crystal, system, theory, remark, number of conduction-band electrons per donor
InGaZnO4 in the R3m structure with 11.1% B occupancy of the Zn positions (dopant density 1.4×10²¹ cm⁻³), "crystalline, Ga and Zn in distinct layers, ordered neutral dopants, lattice constants fixed at pristine r2SCAN values, dopant site symmetry m, SOC neglected", LAK on r2SCAN geometries, "not checked against measurements; another form is close in energy, and other methods may prefer it", 1
β-Ga2O3 (C2/m) with substitutional I_O at a concentration of 3.2×10²¹ cm⁻³ (5.56% of O sites), "neutral dopants repeated periodically, site with 3 Ga neighbors of which 1 tetrahedral, r2SCAN lattice constants of the undoped host, SOC neglected", DFT (r2SCAN), not checked against measurements, 1
"wurtzite CdS, space group P6₃mc (No. 186), doped with Al at 1.39% of the Cd sites (2.8×10^20 cm^-3)", "periodic impurity array (q = 0), undoped r2SCAN+rVV10 latt. params., w/o SOC", DFT (r2SCAN), not checked against measurements, 1
chlorine-doped ZnTe (F-43m) with a dopant concentration of 2.8×10²⁰ atoms/cm³ (1.56% of the tellurium replaced), "periodic impurity array (q = 0), undoped r2SCAN+rVV10 latt. params., w/o SOC", TASK on r2SCAN geometries, not checked against measurements, 1
SnO2 (P42/mnm) heavily doped with I to 1.1×10²¹ cm⁻³ (2.08% substitution of O), "neutral dopants in periodic images, cell of undoped host at r2SCAN, Cs, no SOC", HSE06 on r2SCAN geometries, "not checked against measurements; another form is close in energy, and other methods may prefer it", 1
cubic BN (F-43m) with O at 3.12% of the N positions and a dopant density of 2.7 × 10²¹ /cm³, "regularly spaced neutral dopants, constrained to the pristine r2SCAN cell, no SO coupling", TASK on r2SCAN geometries, not checked against measurements, 1
BAs (F-43m) with Si on 6.25% of the B sites (2.3×10²¹ cm⁻³), "periodic array of neutral dopants, at the undoped r2SCAN lattice, no spin-orbit coupling", DFT (r2SCAN), not checked against measurements, 1
"Ce_Zn-doped MgZnO2 (Pmc21) at 6.25% site fraction, 1.3×10²¹ Ce/cm³", "ordered alloy, periodically repeated neutral dopants, lattice constants fixed at the undoped r2SCAN values, no SOC", HSE06 on r2SCAN geometries, not checked against measurements; one dopant per cell can't show mixed charge states, 1